DFT results

formula, symmetry, case, method, direction-averaged κL for 20 nm grains at 300 K from the phonon BTE with an MLIP [W/m·K]
YBO3, C2/c, "temperature: 300, grain: 20", "Boltzmann equation in PET-MAD, on a structure that the potential relaxed and DFT didn't", 2.41
CaGeO₃, #62, "temperature: 300, grain: 20", "Boltzmann equation in PET-MAD, on a structure that the potential relaxed and DFT didn't", 4.68
ZnSiN₂, #122, "temperature: 300, grain: 20", "Boltzmann equation in PET-MAD, on a structure that the potential relaxed and DFT didn't", 6.10
Nb₂RuRhGeAs, #160, "temperature: 300, grain: 20", "Boltzmann equation in PET-MAD, on a structure that the potential relaxed and DFT didn't", 7.53
ZnSnP₂, #115, "temperature: 300, grain: 20", "Boltzmann equation in PET-MAD, on a structure that the potential relaxed and DFT didn't", 5.16
SnP₂O₆, #148, "temperature: 300, grain: 20", "Boltzmann equation in PET-MAD, on a structure that the potential relaxed and DFT didn't", 4.30
BeSnP₂, #122, "temperature: 300, grain: 20", "Boltzmann equation in PET-MAD, on a structure that the potential relaxed and DFT didn't", 3.55
LiAlO2, P-4m2, "temperature: 300, grain: 20", "Boltzmann equation in PET-MAD, on a structure that the potential relaxed and DFT didn't", 23.96